DFT results

Within WC, the (010) surface of Y2PdGe [Amm2] (7.7 Å film) (remark: doubtful: it includes the strain energy of another functional's geometry) is found to have a surface energy γ of 1.6 J m-2.
Within optB88-vdW+U, orthorhombic ScGdO3 is found to have a net magnetic moment μ of 1.4 μB per atom.
Neutral Xe in an interstitial position in PbIn2CaCl6 [R3] (30-atom supercell, referenced to the pure elements) was studied in PET-OMat-S (machine-learned potential), where its defect formation enthalpy ΔH_f equals 1.1 eV.
The (11-20) surface of SrHOCl [P63mc] (4.1 Å film) was studied in r2SCAN meta-GGA, where its surface energy γ equals 0.5 J m-2.